According to a mean-field microkinetic model on optB88-vdW//rev-vdW-DF2 (worse than guessing on published processes), an AB-type thermal ALD process for Ru on Ru(10-15) (A = Ru(acac)2(CO)2, B = H2) (doses: 10 Pa for 2 s then 100 Pa for 10 s, with 5 s purges, acac: acetylacetonate) (remark: this model missed its lab check; every site acts as a step edge in the model; the precursor already loosens a ligand as it lands; the model has no sink for the precursor's carbon, so any that stays limits growth; no growth of Ru, with solid C favoured; that may be false, as this functional puts deposition too far uphill) has a net Ru GPC at 100 °C of 0.00 atoms/nm².